Simulation summary

compound & theory & remark & adatom hop rate per path along the easy diffusion direction at 25 °C [s⁻¹] & adatom hop rate per path along the easy diffusion direction at 100 °C [s⁻¹] & adatom hop rate per path along the easy diffusion direction at 250 °C [s⁻¹] & adatom hop rate per path along the easy diffusion direction at 400 °C [s⁻¹] \\
\hline
a single Cu adatom on Cu(111) & transition-state theory on RPBE with r2SCAN+rVV10's prefactor & the same calculation in r2SCAN+rVV10 missed its lab check on barriers; only a scale, as the barrier is under 3 kT & 2.6e+11 & 4e+11 & 6.3e+11 & 8.1e+11 \\
Mo/Ru(0001) (single adatom, 1.5% biaxial compression) & transition-state theory on r2SCAN+rVV10 & not checked against measurements & 320 & 32000 & 6.2e+06 & 1.1e+08 \\